Ru2GaP (P4/mmm, #123) / rev-vdW-DF2 (remark: without LO-TO splitting) / maximum zone-center phonon frequency (no LO-TO splitting): 383 cm^-1
NaLiBe2As2 (P-3m1, #164) / r²SCAN / direction-averaged hole mass m_h (harmonic mean): 0.358 m_0 / G_H: 38.03 GPa / VRH Young's modulus: 90.82 GPa / elastic stiffness c11: 179.4 GPa / elastic stiffness c12: 40.28 GPa
CsNO3 (Pmmn, #59) / GGA-PBEsol / E_form: -1.12 eV atom⁻¹; vs measured: CsNO3 (P31): formation enthalpy -506 kJ/mol, or -1.049 eV/atom (298 K)
Hf3TiCN2 (I4mm, #107) / PBEsol+DMFT / maximum dynamically screened moment of a d shell in the paramagnetic state: 0.128 μB / maximum instantaneous local moment of a d shell: 1.501 μB / mass enhancement m*/m: 1.063
La3FeSb (P4mm, #99) / MACE-MPA-0 (machine-learned potential) / V/N: 28.9 Å^3/atom
dhcp Pd (P6_3/mmc, #194), uniaxial strain ε = -1.6% along [11-20] / vdW-DF-cx / theoretical band gap: 0.00 eV; vs measured: unstrained Pd (Fm-3m): band gap 0 eV (a metal, no gap)
Al4Te2SeS (R3m, #160) / r2SCAN+D3(BJ) / lowest zone-centre optic mode frequency (negative when imaginary): 20.90 cm^-1
Mg2Cd2S3Te (R3m, #160) / r²SCAN / a-axis lattice constant: 4.214 Å / unit-cell parameter c: 41.43 Å / crystal density: 3.887 g/cc / mean nearest-neighbour (NN) spacing: 2.536 Å
Ru2PtNi (Cmmm, #65), biaxial ε_∥ = +2.4%, (100) plane / HSE03 / density of electronic states g(E) within roughly 0.2 eV on either side of the Fermi level: 1.059 states/eV per atom / mean carrier speed at the Fermi energy: 4.652 10⁵ m/s / strain-induced change in total energy: 21.26 meV atom⁻¹ / average in-plane normal stress (+ tensile, − compressive): 9.834 GPa
AlZn2SbSO5 (P1) / PBE0 / theoretical direct gap E_g,dir: 3.111 eV
NiTa2O6 (C2/m) / HSE06 / theoretical band gap: 4.48 eV
Y3Cu (P4/mmm, #123) / HSE06 / density of electronic states g(E) within roughly 0.2 eV on either side of the Fermi level: 1.009 states/eV per atom / mean carrier speed at the Fermi energy: 2.846 10⁵ m/s
Y3Ag4InO8 (R-3m) / M05 / theoretical direct gap E_g,dir: 4.320 eV
InAl3P2Sb2 (Cm, #8) / HSE06 (remark: without LO-TO splitting) / maximum zone-center phonon frequency (no LO-TO splitting): 395 cm^-1
YBi3S4Se2 (Pm, #6) / r2SCAN+D3(BJ) / crystal density: 6.162 g/cc / mean nearest-neighbour (NN) spacing: 2.740 Å / a-axis lattice constant: 7.076 Å / cell parameter along the b axis: 4.051 Å / unit-cell parameter c: 9.722 Å / ∠(a, c) of the conventional cell: 104.3 degrees
Zn3In2O6 (R3m, #160), biaxial ε_∥ = +3%, (0001) plane / r²SCAN / strain-induced change in total energy: 19.35 meV atom⁻¹ / average in-plane normal stress (+ tensile, − compressive): 7.627 GPa
MnFe2Al3 (Cmmm, #65), at the lattice parameters of MnFe2Ga3 / r²SCAN / mean nearest-neighbour (NN) spacing: 2.633 Å / Al-site bond length averaged over the 12 nearest neighbours: 2.655 Å
YNbO4 (I41/amd), on the lattice of YVO4 / GGA-PBEsol / theoretical direct gap E_g,dir: 4.213 eV; vs measured: unstrained YNbO4 (C2/c): band gap 4.1 eV
GeSc2Te4 (R3m, #160) / r2SCAN+rVV10 / density of electronic states g(E) within roughly 0.2 eV on either side of the Fermi level: 0.191 states/eV per atom
In3GaPSb3 (R3m, #160) / GGA-PBEsol (remark: without LO-TO splitting) / maximum zone-center phonon frequency (no LO-TO splitting): 296 cm^-1
Ti3Ge2Si4 (C222, #21) / GGA-PBEsol / lowest zone-centre optic mode frequency (negative when imaginary): 127.0 cm^-1
AgCuAl6 (Fm-3m, #225) / r²SCAN / λ_e-ph: 0.521 / mean free path l_e of conduction electrons at 300 K: 11.47 nm
Mg3Ta2O8 (R-3m) / GGA-PBEsol / G_H: 57.66 GPa / VRH Young's modulus: 148.7 GPa / elastic stiffness c11: 193.5 GPa / elastic stiffness c12: 71.20 GPa / elastic stiffness c13: 77.32 GPa
Cd5Hg3S8 (P3m1), -2% biaxial strain in the (0001) plane / vdW-DF3-opt2 (remark: doubtful: the gap is so narrow that the bands may be crossed or inverted) / theoretical direct gap E_g,dir: 0.142 eV
Hf2TiMnAl3 (P6mm), +2% uniaxial strain along [11-20] / r²SCAN (remark: doubtful) / a-axis lattice constant: 5.228 Å / unit-cell parameter c: 5.108 Å / crystal density: 7.336 g/cc / mean nearest-neighbour (NN) spacing: 2.666 Å / shortest bond length from Hf to its first coordination sphere: 2.954 Å / longest Hf–X distance (X = first-shell neighbor): 3.322 Å
In4Ga3AlAs8 (P-4m2, #115) / LDA (remark: doubtful: it includes the strain energy of another functional's geometry) / E_form: -0.26 eV atom⁻¹
SrIr2As2 (I4/mmm, #139) / r²SCAN / lowest zone-centre optic mode frequency (negative when imaginary): 86.16 cm^-1
α-Sn (Fd-3m, #227), uniaxial strain ε = -1% along [110] / r²SCAN / density of electronic states g(E) within roughly 0.2 eV on either side of the Fermi level: 0.030 states/eV per atom / strain-induced change in total energy: 0.720 meV atom⁻¹ / axial stress under uniaxial loading (tensile positive): -0.656 GPa
3R-CuInO2, uniaxial strain ε = +0.5% along [0001] / HSE06 / theoretical direct gap E_g,dir: 2.588 eV
Al4CO4 (Cmc2_1, #36), uniaxial strain ε = -1% along [010] / r2SCAN+D3(BJ)-ATM / lowest zone-centre optic mode frequency (negative when imaginary): 159.2 cm^-1 / orientationally averaged electronic relative permittivity ε_r,∞: 3.147 / static refractive index n(0) averaged over directions: 1.774; vs measured: unstrained Al4CO4 (orthorhombic): refractive index 2.01 (at 589 nm, greatest principal value)
CsGeSe3 (P-1, #2) / rSCAN / theoretical band gap: 1.65 eV
InGa2AlP4 (P-4m2, #115) / r²SCAN / V/N: 21.6 Å^3/atom